DFT results

Crystal; Case; Functional; Remark; Result
CH2C(CH2)OH* → CH2C(CH2)O* + H* on Cu(111); -; RPBE//rev-vdW-DF2; not checked against measurements; reaction energy with each species adsorbed separately 0.27 eV
reaction tmeda* → CH3N(CH3)CH2CHN(CH3)CH3* + H* on Ni-terminated δ-Ni2Si(100) (axes b < a < c); tmeda: tetramethylethylenediamine; r2SCAN+rVV10//rev-vdW-DF2; not checked against measurements; reaction energy with each species adsorbed separately 0.36 eV
H/Si(001)-(2×1), H-covered everywhere but the reaction site; reaction F* + H* → HF(g) (recombinative desorption) at neighbouring atoms of two dimers in one row (Ge-F and Ge-H), in-plane supercell area 2.36 nm²; HSE06-D3(BJ)//r2SCAN+rVV10 with a CCSD(T) cluster correction; "not checked against measurements; a state with two lone dangling bonds may have a lower, spin-polarized form"; surface reaction energy excluding product desorption 1.82 eV
BHCl* → BCl* + H* on Ru(0001); -; optB88-vdW//rev-vdW-DF2; not checked against measurements; reaction energy with each species adsorbed separately -0.26 eV
the reaction Mo(CH2CHCH2)* + H* → Mo* + CH3CHCH2* on Mo(110); -; RPBE//rev-vdW-DF2; this method puts whole depositions too far uphill; reaction energy with each species adsorbed separately 0.28 eV
the reaction cyclo[CH2CH2CHCHCH]* → CpH* + H* on Al-terminated RuAl(100); -; optB88-vdW//rev-vdW-DF2; not checked against measurements; reaction energy with each species adsorbed separately 0.03 eV
the reaction Ni(dmap)* → Ni* + dmap* on Ni(111); dmap: 1-dimethylamino-2-propoxide; rev-vdW-DF2; this method puts whole depositions too far uphill; reaction energy with each species adsorbed separately 0.31 eV
pristine W(110); "reaction [C3H9O3Si]* + Hf(NMe2)4 → NMe2* + [C3H9O3Si]Hf(NMe2)3* (Hf(NMe2)4 = tetrakis(dimethylamido)hafnium) at a full inhibitor layer of trimethoxy(phenyl)silane (bound by SiPh(OMe)3 → SiC9H13O3* + ½ H2; 1.3 per nm²), in-plane cell area 1.48 nm²"; optB88-vdW//r2SCAN+rVV10; not checked against measurements; ΔE_rxn (separated reactants → adsorbed products) -1.40 eV
α-phase Al2O3(0001) surface after hydroxylation, with an areal density of bridging OH of 15.3 nm⁻²; "reaction O-H* + O-Mg(C5H5)* → (O)2Mg* + CpH (later ligand exchange; following O-H* + MgCp2 → O-Mg(C5H5)* + CpH; the grafted Mg is bonded to one O and two OH of the surface), in-plane supercell area 1.37 nm²"; ωB97M-V//r2SCAN+rVV10; not checked against measurements; "ΔE_rxn (separated products) 1.65 eV; surface reaction energy excluding product desorption 0.74 eV; desorption energy of the gaseous product 0.91 eV"
hydroxylated m-ZrO2(-111) surface (4.5 bridging OH/nm²); reaction O-H* + Hf(MeCp)2Me(OMe) → O-Hf(MeCp)2Me* + MeOH (Hf(MeCp)2Me(OMe) = methoxo(methyl)bis(methylcyclopentadienyl)hafnium), in-plane cell area 1.33 nm²; r2SCAN+rVV10; not checked against measurements; "ΔE_rxn (separated reactants → adsorbed products) -1.78 eV; overall energy change of reaction from isolated reactants to isolated products -0.94 eV; desorption energy of the gaseous by-product 0.84 eV"
conversion of adsorbed CH3CH and adsorbed oxygen into adsorbed CH2CH and adsorbed OH on Pt(111); -; RPBE//rev-vdW-DF2; not checked against measurements; reaction energy with each species adsorbed separately -0.14 eV
Rh(C2H4)_ads → Rh_ads + C2H4_ads on rhodium (211); -; optB88-vdW//rev-vdW-DF2; this method puts whole depositions too far uphill; reaction energy with each species adsorbed separately -0.01 eV
reaction CH* → C* + H* on Al-terminated θ-CuAl2(001); -; r2SCAN+rVV10//rev-vdW-DF2; not checked against measurements; reaction energy with each species adsorbed separately 1.32 eV
silanol-terminated alpha-cristobalite SiO2 (101) surface, 4.9 OH nm⁻², all single silanols; "etch step (*CH2)2(*O)SiF + H(g) → (*CH2)(*O)SiF• + *CH3 (H• breaking the Si-C back bond, from the C side; CH2 in place of two of the site's O neighbours), 1.63 nm² slab cell"; r2SCAN+rVV10; "not checked against measurements; the product probably lies well above its usual form"; reaction energy from the separated reactants to the product -0.28 eV
amorphous HfO2 with 6.7×10¹⁴ OH/cm²; "reaction O-H* + HfCp(NMe2)3 → O-Hf(C5H5)(NMe2)2* + HNMe2 (HfCp(NMe2)3 = (cyclopentadienyl)tris(dimethylamido)hafnium) at a full inhibitor layer of ethanethiol (bound by EtSH + OH* → C2H5S* + H2O; 3.3 per nm²), less one molecule per cell,, in-plane cell area 1.19 nm²"; HSE06-D3(BJ)//r2SCAN+rVV10; "not checked against measurements; a spectator ligand has slipped on or left its metal; one patch of a glass that a learned potential made"; ΔE_rxn (separated reactants → adsorbed products) -1.14 eV
H/Si(001)-(2×1), H-covered everywhere but the reaction site; "reaction GeH3* + H* → GeH2* + H2(g) (elimination from an adsorbed fragment; the group's H leaves with the other site's H) at neighbouring atoms of two dimers in one row (Si-GeH3 and Si-H), in-plane supercell area 2.36 nm²"; r2SCAN+rVV10; not checked against measurements; "ΔE_rxn (separated products) 1.12 eV; surface reaction energy excluding product desorption 1.07 eV; desorption energy of the gaseous product 0.05 eV"